DFT results

BaLaRhTiO6 (P21/m) by DFT-r2SCAN => theoretical density 6.95 g/cm³, formation energy ΔEcp relative to the most competing phases -5 meV/atom, cohesion energy 6.20 eV atom⁻¹
cubic KPO3 (potassium metaphosphate) (P2_13, No. 198) by BEEF-vdW => theoretical density 2.17 g/cm³, formation energy ΔEcp relative to the most competing phases 24 meV/atom [lab value: KPO3 (phase not stated): density = 2.392 g/cm³]
KSrCa3Co8GaGe7 (I4mm) by r2SCAN+rVV10 => theoretical density 5.52 g/cm³, formation energy ΔEcp relative to the most competing phases 82 meV/atom, cohesion energy 4.16 eV atom⁻¹, DOS(EF) 0.38 per eV per atom
orthorhombic La2GaO2Cl (Cmcm, No. 63) by r2SCAN+rVV10 => theoretical density 5.66 g/cm³, formation energy ΔEcp relative to the most competing phases 53 meV/atom, cohesion energy 6.02 eV atom⁻¹, DOS(EF) 0.11 per eV per atom
Ta3W2In (P4/nmm) by DFT-r2SCAN => theoretical density 15.35 g/cm³, formation energy ΔEcp relative to the most competing phases 40 meV/atom, cohesion energy 7.07 eV atom⁻¹, DOS(EF) 0.76 per eV per atom
tetragonal Fe3CoAl4 (P4/mmm, No. 123) by DFT-r2SCAN => theoretical density 5.66 g/cm³, formation energy ΔEcp relative to the most competing phases 15 meV/atom, cohesion energy 4.44 eV atom⁻¹, DOS(EF) 0.23 per eV per atom
B31 nickel monosilicide by DFT-r2SCAN => theoretical density 6.06 g/cm³, formation energy ΔEcp relative to the most competing phases -28 meV/atom, cohesion energy 5.14 eV atom⁻¹, DOS(EF) 0.25 per eV per atom [lab value: density = 5.927 g/cm³ (X-ray)]
orthorhombic Na2NbAsO6 (Ima2, No. 46) by DFT-r2SCAN => theoretical density 4.10 g/cm³, formation energy ΔEcp relative to the most competing phases 122 meV/atom, cohesion energy 4.94 eV atom⁻¹